DFT (r2SCAN) predicts that Mg4V2O9 [#165] has a mean phonon frequency (Mg) of 322 cm-1, a mean phonon frequency (V) of 336 cm-1 and a mean phonon frequency (O) of 457 cm-1.
DFT (r2SCAN) predicts that ScSbO3 [#160] has a refractive indices for light polarised (across c) of 2.127 and a refractive indices for light polarised (along c) of 2.009.